Relaxed structures from a DFT study of interstitial H near the interface of pseudomorphic Ge on Si(001)

They can include metastable forms and reference structures, such as a clean host or a free molecule. Learned potentials proposed many of the starting structures, and made any amorphous part.

A periodic cell (Ge120HSi120, charge -1), relaxed in r2SCAN:
241
Lattice="12.174 0 0 0 12.174 0 0 0 33.8162" pbc="T T T"
Ge 7.911 0.609 0.717
Ge 11.562 1.827 0.714
Ge 3.041 3.044 0.716
Ge 6.691 4.262 0.72
Ge 10.344 5.475 0.718
Ge 1.825 6.696 0.717
Ge 5.478 7.915 0.717
Ge 9.13 9.13 0.718
Ge 0.607 10.348 0.715
Ge 4.259 11.566 0.715
Ge 12.172 0.001 2.178
Ge 3.651 1.218 2.179
Ge 7.303 2.436 2.181
Ge 10.954 3.651 2.181
Ge 2.433 4.87 2.18
Ge 6.084 6.089 2.182
Ge 9.739 7.304 2.181
Ge 1.217 8.522 2.18
Ge 4.869 9.742 2.18
Ge 8.521 10.957 2.181
Ge 1.824 0.61 3.636
Ge 5.477 1.827 3.637
Ge 9.129 3.043 3.639
Ge 0.607 4.261 3.637
Ge 4.259 5.479 3.638
Ge 7.912 6.697 3.637
Ge 11.565 7.913 3.637
Ge 3.043 9.131 3.637
Ge 6.695 10.349 3.638
Ge 10.347 11.566 3.637
Ge 6.086 0.001 5.098
Ge 9.739 1.218 5.098
Ge 1.217 2.436 5.097
Ge 4.869 3.653 5.097
Ge 8.522 4.871 5.098
Ge 0 6.088 5.097
Ge 3.651 7.306 5.098
Ge 7.304 8.523 5.097
Ge 10.956 9.74 5.097
Ge 2.434 10.958 5.096
Ge 7.913 0.61 6.556
Ge 11.566 1.827 6.556
Ge 3.043 3.044 6.556
Ge 6.696 4.262 6.556
Ge 10.348 5.479 6.556
Ge 1.826 6.697 6.556
Ge 5.478 7.914 6.556
Ge 9.13 9.132 6.556
Ge 0.609 10.349 6.555
Ge 4.26 11.566 6.556
Ge 0.001 0.001 8.016
Ge 3.653 1.219 8.016
Ge 7.305 2.436 8.016
Ge 10.958 3.654 8.016
Ge 2.436 4.871 8.016
Ge 6.088 6.088 8.016
Ge 9.74 7.306 8.016
Ge 1.218 8.523 8.016
Ge 4.87 9.741 8.016
Ge 8.522 10.958 8.016
Ge 1.827 0.61 9.475
Ge 5.479 1.827 9.475
Ge 9.132 3.045 9.475
Ge 0.61 4.262 9.475
Ge 4.262 5.479 9.475
Ge 7.914 6.697 9.475
Ge 11.566 7.915 9.475
Ge 3.044 9.132 9.475
Ge 6.696 10.35 9.475
Ge 10.349 11.566 9.475
Ge 6.089 0.002 10.935
Ge 9.741 1.219 10.934
Ge 1.219 2.436 10.936
Ge 4.871 3.653 10.936
Ge 8.524 4.871 10.935
Ge 0.002 6.088 10.935
Ge 3.654 7.306 10.934
Ge 7.306 8.524 10.935
Ge 10.959 9.741 10.935
Ge 2.437 10.959 10.936
Ge 7.915 0.612 12.393
Ge 11.567 1.826 12.394
Ge 3.046 3.045 12.395
Ge 6.698 4.262 12.394
Ge 10.35 5.479 12.394
Ge 1.829 6.697 12.394
Ge 5.479 7.916 12.393
Ge 9.133 9.132 12.394
Ge 0.611 10.35 12.394
Ge 4.263 11.568 12.395
Ge 0.003 0.002 13.856
Ge 3.655 1.219 13.856
Ge 7.307 2.437 13.855
Ge 10.958 3.652 13.853
Ge 2.437 4.871 13.855
Ge 6.088 6.09 13.852
Ge 9.743 7.306 13.853
Ge 1.222 8.524 13.853
Ge 4.873 9.742 13.855
Ge 8.526 10.96 13.853
Ge 1.829 0.61 15.314
Ge 5.481 1.828 15.314
Ge 9.133 3.045 15.312
Ge 0.61 4.259 15.31
Ge 4.264 5.481 15.311
Ge 7.915 6.699 15.307
Ge 11.571 7.914 15.309
Ge 3.047 9.134 15.311
Ge 6.701 10.353 15.309
Ge 10.351 11.567 15.312
Ge 6.092 0.002 16.777
Ge 9.744 1.22 16.777
Ge 1.221 2.437 16.777
Ge 4.872 3.656 16.776
Ge 8.521 4.874 16.771
Ge 0.002 6.086 16.771
Ge 3.656 7.308 16.773
Ge 7.312 8.527 16.77
Ge 10.966 9.74 16.773
Ge 2.439 10.958 16.778
Si 7.918 0.612 18.181
Si 11.569 1.828 18.182
Si 3.047 3.046 18.181
Si 6.699 4.263 18.179
Si 10.347 5.482 18.173
Si 1.828 6.694 18.172
Si 5.486 7.921 18.172
Si 9.14 9.132 18.174
Si 0.613 10.35 18.182
Si 4.267 11.567 18.181
Si 0.013 0.005 19.541
Si 3.655 1.219 19.535
Si 7.306 2.437 19.539
Si 10.956 3.66 19.529
Si 2.433 4.873 19.533
Si 6.092 6.096 19.526
Si 9.744 7.307 19.534
Si 1.222 8.516 19.528
Si 4.871 9.738 19.534
Si 8.536 10.957 19.531
Si 1.838 0.615 20.906
Si 5.481 1.826 20.902
Si 9.136 3.045 20.896
Si 0.605 4.258 20.891
Si 4.267 5.487 20.884
Si 7.917 6.696 20.895
Si 11.57 7.919 20.896
Si 3.038 9.134 20.891
Si 6.708 10.346 20.884
Si 10.357 11.572 20.901
Si 4.889 3.675 22.248
Si 3.654 7.308 22.249
Si 6.117 12.166 22.249
Si 9.751 1.226 22.267
Si 1.232 2.443 22.263
Si 8.529 4.87 22.258
Si 0.005 6.09 22.251
Si 7.308 8.522 22.255
Si 10.966 9.744 22.262
Si 2.447 10.962 22.262
Si 7.922 0.616 23.621
Si 11.582 1.834 23.621
Si 3.051 3.115 23.587
Si 6.711 4.249 23.62
Si 10.355 5.483 23.615
Si 1.825 6.711 23.615
Si 5.483 7.899 23.614
Si 9.133 9.136 23.615
Si 0.618 10.364 23.621
Si 4.307 11.513 23.587
H 2.088 0.698 23.806
Si 3.398 1.133 24.783
Si 0.006 0.009 24.985
Si 7.266 2.416 24.995
Si 10.951 3.653 24.976
Si 2.441 4.897 24.978
Si 6.09 6.074 24.972
Si 9.74 7.307 24.974
Si 1.212 8.533 24.972
Si 4.886 9.72 24.978
Si 8.511 10.955 24.979
Si 5.357 1.786 26.244
Si 9.114 3.038 26.324
Si 0.612 4.258 26.331
Si 4.267 5.476 26.344
Si 7.912 6.696 26.334
Si 11.565 7.916 26.336
Si 3.042 9.136 26.333
Si 6.691 10.352 26.344
Si 10.34 11.566 26.326
Si 1.788 0.598 26.397
Si 6.067 0.031 27.663
Si 9.727 1.216 27.69
Si 1.21 2.442 27.72
Si 4.873 3.617 27.662
Si 8.516 4.864 27.691
Si -0.001 6.085 27.692
Si 3.654 7.308 27.694
Si 7.305 8.524 27.696
Si 10.95 9.743 27.693
Si 2.434 10.95 27.72
Si 7.894 0.607 29.04
Si 6.679 4.255 29.039
Si 11.549 1.832 29.057
Si 3.052 3.051 29.051
Si 10.343 5.477 29.051
Si 1.826 6.695 29.052
Si 5.478 7.916 29.056
Si 9.13 9.13 29.056
Si 0.602 10.338 29.061
Si 4.272 11.567 29.052
Si 12.169 0.001 30.411
Si 3.65 1.218 30.409
Si 7.297 2.434 30.405
Si 10.946 3.654 30.419
Si 2.437 4.87 30.413
Si 6.085 6.082 30.408
Si 9.736 7.302 30.414
Si 1.211 8.515 30.419
Si 4.873 9.743 30.416
Si 8.517 10.962 30.408
Si 1.824 0.61 31.77
Si 5.475 1.827 31.772
Si 9.118 3.044 31.774
Si 0.607 4.261 31.772
Si 4.26 5.482 31.776
Si 7.909 6.694 31.773
Si 11.561 7.907 31.78
Si 3.043 9.131 31.772
Si 6.698 10.349 31.777
Si 10.343 11.565 31.772
Si 6.086 0.002 33.129
Si 9.735 1.218 33.128
Si 1.215 2.435 33.128
Si 4.867 3.653 33.129
Si 8.515 4.869 33.132
Si 12.171 6.083 33.133
Si 3.652 7.307 33.131
Si 7.305 8.521 33.13
Si 10.954 9.739 33.129
Si 2.432 10.958 33.127

A periodic cell (Ge120HSi120, charge -1), relaxed in r2SCAN:
241
Lattice="12.174 0 0 0 12.174 0 0 0 33.8162" pbc="T T T"
Ge 7.913 0.612 0.717
Ge 11.565 1.829 0.715
Ge 3.042 3.046 0.716
Ge 6.694 4.263 0.717
Ge 10.347 5.481 0.716
Ge 1.824 6.699 0.717
Ge 5.478 7.916 0.717
Ge 9.131 9.134 0.717
Ge 0.609 10.351 0.716
Ge 4.26 11.568 0.716
Ge 0 0.003 2.179
Ge 3.651 1.22 2.179
Ge 7.304 2.437 2.181
Ge 10.956 3.655 2.179
Ge 2.434 4.872 2.18
Ge 6.086 6.09 2.18
Ge 9.739 7.307 2.18
Ge 1.217 8.524 2.18
Ge 4.869 9.742 2.18
Ge 8.521 10.96 2.18
Ge 1.826 0.61 3.636
Ge 5.478 1.827 3.637
Ge 9.131 3.045 3.637
Ge 0.608 4.263 3.637
Ge 4.26 5.48 3.637
Ge 7.913 6.697 3.637
Ge 11.565 7.915 3.637
Ge 3.043 9.132 3.637
Ge 6.695 10.35 3.637
Ge 10.348 11.567 3.637
Ge 6.087 0.001 5.097
Ge 9.739 1.219 5.097
Ge 1.217 2.436 5.097
Ge 4.869 3.653 5.097
Ge 8.522 4.871 5.097
Ge 0 6.088 5.097
Ge 3.652 7.306 5.097
Ge 7.304 8.523 5.097
Ge 10.956 9.741 5.097
Ge 2.435 10.958 5.097
Ge 7.913 0.609 6.555
Ge 11.566 1.827 6.556
Ge 3.044 3.043 6.556
Ge 6.696 4.261 6.555
Ge 10.348 5.479 6.556
Ge 1.826 6.696 6.555
Ge 5.478 7.914 6.556
Ge 9.131 9.131 6.555
Ge 0.609 10.349 6.556
Ge 4.261 11.566 6.556
Ge 0 0 8.016
Ge 3.652 1.217 8.017
Ge 7.304 2.435 8.015
Ge 10.957 3.652 8.016
Ge 2.435 4.87 8.016
Ge 6.087 6.087 8.016
Ge 9.739 7.305 8.015
Ge 1.218 8.522 8.015
Ge 4.87 9.739 8.016
Ge 8.522 10.957 8.015
Ge 1.827 0.608 9.476
Ge 5.479 1.826 9.475
Ge 9.131 3.042 9.474
Ge 0.609 4.26 9.475
Ge 4.261 5.478 9.474
Ge 7.914 6.695 9.474
Ge 11.567 7.912 9.473
Ge 3.044 9.13 9.475
Ge 6.697 10.348 9.474
Ge 10.348 11.564 9.475
Ge 6.088 -0.001 10.935
Ge 9.74 1.217 10.935
Ge 1.218 2.433 10.936
Ge 4.869 3.652 10.935
Ge 8.521 4.868 10.933
Ge 0.001 6.086 10.934
Ge 3.653 7.303 10.935
Ge 7.306 8.522 10.934
Ge 10.959 9.738 10.934
Ge 2.436 10.955 10.937
Ge 7.914 0.608 12.393
Ge 11.566 1.823 12.395
Ge 3.044 3.042 12.396
Ge 6.695 4.26 12.393
Ge 10.348 5.473 12.391
Ge 1.827 6.694 12.393
Ge 5.48 7.913 12.392
Ge 9.134 9.127 12.392
Ge 0.61 10.345 12.396
Ge 4.262 11.564 12.395
Ge 8.528 10.955 13.85
Ge 3.652 1.215 13.856
Ge 7.303 2.434 13.853
Ge 10.957 3.65 13.854
Ge 2.434 4.869 13.854
Ge 6.089 6.088 13.853
Ge 9.741 7.298 13.851
Ge 1.218 8.518 13.855
Ge 4.87 9.737 13.854
Ge 0.002 12.171 13.856
Ge 1.827 0.606 15.314
Ge 5.478 1.825 15.313
Ge 9.128 3.043 15.309
Ge 0.609 4.257 15.312
Ge 4.261 5.481 15.308
Ge 7.917 6.69 15.311
Ge 11.566 7.9 15.309
Ge 3.045 9.125 15.312
Ge 6.703 10.344 15.304
Ge 10.35 11.563 15.313
Ge 9.74 1.22 16.773
Ge 1.218 2.433 16.777
Ge 4.867 3.657 16.771
Ge 8.529 4.867 16.779
Ge 0.002 6.079 16.782
Ge 3.647 7.299 16.78
Ge 7.309 8.519 16.771
Ge 10.957 9.727 16.767
Ge 2.435 10.951 16.775
Ge 6.095 12.167 16.767
Si 7.915 0.608 18.176
Si 11.56 1.834 18.178
Si 3.043 3.054 18.177
Si 6.694 4.261 18.172
Si 10.357 5.46 18.191
Si 1.828 6.675 18.192
Si 5.481 7.914 18.172
Si 9.134 9.125 18.178
Si 0.605 10.332 18.172
Si 4.271 11.559 18.168
Si 3.66 1.217 19.505
Si 7.302 2.437 19.53
Si 6.087 6.088 19.528
Si 9.747 7.297 19.533
Si 1.221 8.51 19.534
Si 4.868 9.733 19.531
Si 8.527 10.955 19.533
Si 12.168 12.166 19.506
Si 10.995 3.654 19.563
Si 2.404 4.848 19.562
Si 1.838 0.572 20.83
Si 5.474 1.825 20.892
Si 9.134 3.049 20.88
Si 4.258 5.474 20.881
Si 7.915 6.695 20.891
Si 11.573 7.897 20.9
Si 3.045 9.123 20.898
Si 6.695 10.348 20.889
Si 10.352 11.569 20.894
Si 0.65 4.14 20.982
Si 9.712 1.225 22.248
Si 4.89 3.669 22.247
Si 0.019 6.049 22.23
Si 3.655 7.295 22.246
Si 10.958 9.733 22.249
Si 2.427 10.963 22.241
Si 8.535 4.872 22.252
Si 7.303 8.522 22.25
Si 6.077 12.168 22.253
Si 1.303 2.181 22.443
H 1.74 0.871 23.426
Si 7.899 0.609 23.611
Si 11.496 1.836 23.637
Si 3.095 3.092 23.638
Si 6.711 4.265 23.61
Si 10.36 5.495 23.604
Si 1.82 6.706 23.604
Si 5.475 7.915 23.609
Si 9.127 9.14 23.609
Si 0.603 10.364 23.604
Si 4.246 11.573 23.604
Si 12.169 0.016 24.961
Si 3.645 1.23 24.961
Si 7.302 2.436 24.977
Si 10.936 3.673 24.977
Si 2.444 4.9 24.976
Si 6.089 6.09 24.97
Si 9.74 7.313 24.966
Si 1.21 8.535 24.959
Si 4.866 9.748 24.963
Si 8.519 10.963 24.975
Si 1.821 0.62 26.32
Si 5.474 1.821 26.332
Si 9.123 3.051 26.34
Si 0.611 4.264 26.323
Si 4.265 5.492 26.341
Si 7.915 6.7 26.33
Si 11.565 7.92 26.328
Si 3.038 9.14 26.324
Si 6.691 10.352 26.329
Si 10.353 11.563 26.332
Si 6.093 0.005 27.695
Si 9.737 1.217 27.69
Si 1.217 2.437 27.69
Si 4.872 3.654 27.689
Si 8.514 4.875 27.698
Si 0 6.089 27.685
Si 3.653 7.319 27.694
Si 7.303 8.527 27.69
Si 10.949 9.74 27.695
Si 2.43 10.97 27.685
Si 11.563 1.831 29.048
Si 3.043 3.05 29.048
Si 10.348 5.482 29.05
Si 1.824 6.701 29.048
Si 0.607 10.351 29.047
Si 4.26 11.57 29.047
Si 7.916 0.612 29.055
Si 6.689 4.268 29.056
Si 5.478 7.923 29.055
Si 9.128 9.13 29.055
Si -0.001 0.004 30.408
Si 3.652 1.223 30.408
Si 7.302 2.439 30.413
Si 10.954 3.655 30.41
Si 2.434 4.875 30.409
Si 6.083 6.094 30.415
Si 9.737 7.305 30.414
Si 1.216 8.527 30.41
Si 4.87 9.748 30.413
Si 8.523 10.959 30.415
Si 1.825 0.613 31.77
Si 5.476 1.83 31.773
Si 9.129 3.048 31.773
Si 0.608 4.265 31.77
Si 4.257 5.484 31.775
Si 7.911 6.698 31.776
Si 11.565 7.916 31.773
Si 3.042 9.134 31.772
Si 6.696 10.353 31.775
Si 10.35 11.568 31.774
Si 6.087 0.005 33.13
Si 9.739 1.22 33.128
Si 1.217 2.438 33.127
Si 4.867 3.656 33.129
Si 8.52 4.872 33.13
Si -0.001 6.09 33.128
Si 3.65 7.309 33.13
Si 7.304 8.526 33.13
Si 10.957 9.742 33.13
Si 2.434 10.961 33.127

A periodic cell (Ge120HSi120, charge -1), relaxed in r2SCAN:
241
Lattice="12.174 0 0 0 12.174 0 0 0 33.8162" pbc="T T T"
Ge 7.914 0.609 0.716
Ge 11.565 1.828 0.713
Ge 3.042 3.046 0.713
Ge 6.69 4.263 0.719
Ge 10.347 5.481 0.715
Ge 1.825 6.7 0.714
Ge 5.477 7.919 0.718
Ge 9.129 9.13 0.716
Ge 0.609 10.349 0.715
Ge 4.26 11.568 0.715
Ge -0.001 0.002 2.177
Ge 3.651 1.22 2.178
Ge 7.303 2.435 2.179
Ge 10.955 3.653 2.177
Ge 2.433 4.872 2.177
Ge 6.083 6.091 2.18
Ge 9.737 7.305 2.18
Ge 1.216 8.524 2.179
Ge 4.869 9.744 2.181
Ge 8.522 10.957 2.18
Ge 1.825 0.61 3.635
Ge 5.477 1.827 3.636
Ge 9.13 3.044 3.636
Ge 0.608 4.262 3.634
Ge 4.258 5.48 3.636
Ge 7.911 6.696 3.636
Ge 11.564 7.914 3.636
Ge 3.043 9.132 3.636
Ge 6.696 10.35 3.637
Ge 10.349 11.566 3.635
Ge 6.086 0.001 5.097
Ge 9.739 1.217 5.095
Ge 1.217 2.436 5.095
Ge 4.869 3.653 5.095
Ge 8.521 4.869 5.096
Ge -0.001 6.087 5.095
Ge 3.651 7.305 5.097
Ge 7.304 8.522 5.096
Ge 10.956 9.739 5.096
Ge 2.434 10.958 5.096
Ge 7.913 0.609 6.555
Ge 11.565 1.826 6.554
Ge 3.043 3.043 6.554
Ge 6.695 4.26 6.555
Ge 10.347 5.478 6.554
Ge 1.825 6.695 6.555
Ge 5.478 7.912 6.555
Ge 9.13 9.13 6.555
Ge 0.608 10.348 6.555
Ge 4.26 11.565 6.555
Ge -0.001 -0.001 8.014
Ge 3.652 1.217 8.015
Ge 7.304 2.434 8.015
Ge 10.956 3.652 8.014
Ge 2.434 4.869 8.015
Ge 6.087 6.086 8.015
Ge 9.739 7.304 8.015
Ge 1.217 8.521 8.015
Ge 4.869 9.738 8.015
Ge 8.521 10.956 8.015
Ge 1.826 0.607 9.474
Ge 5.478 1.824 9.474
Ge 9.131 3.042 9.473
Ge 0.609 4.259 9.474
Ge 4.261 5.476 9.473
Ge 7.913 6.694 9.474
Ge 11.565 7.912 9.474
Ge 3.043 9.129 9.474
Ge 6.695 10.346 9.474
Ge 10.348 11.564 9.474
Ge 9.74 1.216 10.934
Ge 1.217 2.433 10.934
Ge 4.869 3.65 10.934
Ge 8.522 4.867 10.934
Ge 0 6.085 10.934
Ge 3.652 7.302 10.934
Ge 7.304 8.52 10.934
Ge 10.957 9.738 10.934
Ge 2.435 10.955 10.934
Ge 6.087 12.172 10.934
Ge 7.913 0.606 12.392
Ge 11.566 1.823 12.393
Ge 3.043 3.04 12.393
Ge 6.696 4.258 12.392
Ge 10.348 5.475 12.393
Ge 1.826 6.692 12.392
Ge 5.478 7.91 12.393
Ge 9.131 9.128 12.393
Ge 0.609 10.345 12.393
Ge 4.261 11.563 12.393
Ge 3.652 1.214 13.854
Ge 7.304 2.431 13.852
Ge 10.957 3.649 13.853
Ge 2.434 4.866 13.852
Ge 6.087 6.084 13.852
Ge 9.739 7.301 13.852
Ge 1.219 8.518 13.852
Ge 4.87 9.736 13.853
Ge 8.524 10.954 13.852
Ge 0.001 12.171 13.853
Ge 1.827 0.605 15.312
Ge 5.478 1.823 15.311
Ge 9.131 3.038 15.308
Ge 0.609 4.256 15.311
Ge 4.26 5.475 15.309
Ge 7.913 6.691 15.309
Ge 11.567 7.907 15.308
Ge 3.044 9.127 15.31
Ge 6.698 10.345 15.308
Ge 10.35 11.561 15.31
Ge 9.741 1.213 16.773
Ge 1.218 2.43 16.777
Ge 4.867 3.649 16.772
Ge 8.521 4.863 16.771
Ge 0.001 6.082 16.774
Ge 3.652 7.301 16.773
Ge 7.306 8.519 16.77
Ge 10.96 9.732 16.771
Ge 2.436 10.952 16.776
Ge 6.088 12.169 16.773
Si 7.915 0.604 18.175
Si 11.566 1.82 18.18
Si 3.044 3.039 18.18
Si 6.694 4.257 18.174
Si 10.347 5.468 18.175
Si 1.828 6.69 18.179
Si 5.48 7.912 18.174
Si 9.134 9.122 18.173
Si 0.609 10.342 18.179
Si 4.263 11.562 18.178
Si 3.654 1.212 19.535
Si 7.301 2.431 19.528
Si 10.957 3.647 19.536
Si 2.436 4.865 19.537
Si 6.089 6.087 19.528
Si 9.739 7.294 19.529
Si 1.219 8.515 19.535
Si 4.869 9.734 19.534
Si 8.528 10.948 19.527
Si 0 12.167 19.535
Si 1.826 0.605 20.895
Si 5.48 1.826 20.895
Si 9.124 3.038 20.889
Si 0.612 4.247 20.899
Si 4.268 5.477 20.89
Si 7.914 6.69 20.894
Si 11.564 7.898 20.89
Si 3.044 9.128 20.899
Si 6.703 10.342 20.886
Si 10.345 11.563 20.895
Si 10.952 9.725 22.244
Si 6.094 12.166 22.244
Si 9.743 1.222 22.252
Si 1.222 2.423 22.265
Si 4.864 3.654 22.252
Si 8.526 4.865 22.256
Si 0.005 6.077 22.26
Si 3.652 7.297 22.256
Si 7.302 8.517 22.255
Si 2.433 10.953 22.261
Si 7.915 0.607 23.608
Si 11.573 1.814 23.623
Si 3.048 3.027 23.624
Si 6.697 4.254 23.609
Si 10.351 5.469 23.621
Si 1.833 6.683 23.625
Si 5.478 7.904 23.618
Si 9.128 9.127 23.614
Si 0.599 10.317 23.608
Si 4.282 11.544 23.607
Si 3.721 1.207 24.947
Si 12.122 12.126 24.947
Si 7.318 2.434 24.974
Si 10.972 3.644 24.98
Si 2.44 4.854 24.981
Si 6.09 6.077 24.975
Si 9.742 7.303 24.975
Si 1.224 8.512 24.98
Si 4.857 9.723 24.98
Si 8.506 10.952 24.975
H 1.303 2.172 25.158
Si 1.741 0.862 26.141
Si 5.505 1.818 26.337
Si 9.14 3.049 26.331
Si 0.616 4.254 26.343
Si 4.259 5.484 26.336
Si 7.914 6.695 26.334
Si 11.563 7.922 26.338
Si 6.682 10.345 26.333
Si 10.327 11.548 26.337
Si 3.024 9.168 26.354
Si 2.393 11.077 27.602
Si 9.743 1.218 27.692
Si 4.865 3.649 27.69
Si 8.523 4.869 27.696
Si 12.173 6.094 27.686
Si 3.644 7.321 27.684
Si 7.303 8.523 27.694
Si 10.96 9.743 27.704
Si 6.083 12.168 27.704
Si 1.206 2.471 27.754
Si 1.822 6.707 29.05
Si 0.64 10.368 29.022
Si 4.222 11.563 29.021
Si 7.915 0.607 29.052
Si 11.558 1.826 29.078
Si 3.049 3.05 29.078
Si 6.691 4.262 29.051
Si 10.35 5.484 29.053
Si 5.47 7.92 29.05
Si 9.131 9.129 29.055
Si 3.657 1.21 30.411
Si 7.302 2.435 30.412
Si 10.946 3.658 30.42
Si 2.438 4.886 30.417
Si 6.083 6.093 30.41
Si 9.736 7.304 30.417
Si 1.215 8.541 30.398
Si 4.861 9.758 30.399
Si 8.523 10.956 30.416
Si 0 12.163 30.412
Si 1.825 0.611 31.769
Si 5.477 1.824 31.773
Si 9.122 3.049 31.779
Si 0.608 4.266 31.771
Si 4.26 5.489 31.778
Si 7.908 6.698 31.775
Si 11.569 7.918 31.767
Si 3.042 9.138 31.765
Si 6.689 10.351 31.768
Si 10.35 11.562 31.775
Si 6.089 0.001 33.129
Si 9.738 1.218 33.127
Si 1.216 2.437 33.125
Si 4.868 3.655 33.126
Si 8.514 4.873 33.134
Si 12.172 6.092 33.126
Si 3.651 7.316 33.129
Si 7.301 8.527 33.127
Si 10.955 9.737 33.13
Si 2.434 10.96 33.126
